Calculated properties

| formula | symmetry | case | method | remark | result |
|---|---|---|---|---|---|
| a stack of amorphous ZrO2 between Pt(111) electrodes | - | interface 1 | HSE06 | one small model of the interface; run without spin; this method failed its lab check | E_CBM(oxide) − E_F 2.93 eV |
| Zn + Br system (two neutral atoms in free space) | - | zero of energy at infinitely separated atoms, lowest electronic state obtained | scalar-relativistic Hartree-Fock | not checked against measurements | E_int at R = 1.2 Å 45.06 eV; E_int at R = 1.3 Å 29.08 eV; E_int at R = 1.4 Å 18.51 eV; E_int at R = 1.5 Å 11.43 eV; E_int at R = 1.6 Å 6.673 eV; E_int at R = 1.8 Å 1.405 eV |
| amorphous InGaZnO4 (a-InGaZnO4) | - | Ga atom (neighbours O at 1.82, 1.84, 1.88, 2.01 and 2.28 Å; nearest metal Zn at 2.87 Å), quenched structure 2, no defects | r2SCAN | not checked against measurements; a learned potential made the glass | initial-state Ga 1s binding energy relative to the average for gallium in the defect-free film 0.12 eV |
| B2 adsorbed on the Co/Si-terminated CoSi(100) surface | - | - | optB88-vdW//rev-vdW-DF2 | the same calculation in rev-vdW-DF2 missed its lab check; the surface itself rearranges | E_f (vs. BH3(g), H2(g)) -1.43 eV |
| interstitial hydrogen in amorphous indium gallium zinc oxide (In:Ga:Zn = 2:1:1) | - | structure 8, 171 atoms per cell, E_F = E_C, μ = ½E(H2) | HSE06 | a learned potential made the glass; not checked against measurements; includes a lasting rearrangement of the glass | minimum formation energy across sites in the -1 charge state (O–H configuration with two electrons trapped nearby) -0.12 eV |
| HfNi2Si2 (hafnium nickel silicide) | I4/mmm | r²SCAN geometry | LAK | - | average carrier speed at the Fermi level 5.91 ×10⁵ m/s |
| gas-phase dissociation GeMe3(OiPr) → GeMe2(OiPr) + CH3 | - | - | B2GP-PLYP-D3(BJ)//ωB97X-D3(BJ) | not checked against measurements | dissociation energy at 0 K 3.36 eV |
| gas-phase silylation Nb((CH3)3CN)(N(CH3)2)3 + Si2H6 → Nb((CH3)3CN)(N(CH3)2)2(SiH3) + SiH3N(CH3)2 | - | - | ωB97X-D3(BJ) | - | ΔS‡ (298 K, 1 bar, singlet path, vs. separated reactants) -205.6 J/(mol K); ZPE(TS) − ΣZPE(isolated reactants) for the singlet path 13.6 kJ/mol |